- CdMgSe₂ (space group P4/mmm): DFT (LDA) DOS within ~0.2 eV of E_F 0.167 states/eV per atom, mean carrier speed at the Fermi energy 3.587 10⁵ m/s
- Ni₄HgSb (space group C2/m): r2SCAN+rVV10 DOS within ~0.2 eV of E_F 0.666 states/eV per atom